DFT results

SrMg2H6 (space group P4/mmm, No. 123) (16 GPa) was studied in PBEsol, where its calculated minimum direct energy gap equals 2.273 eV.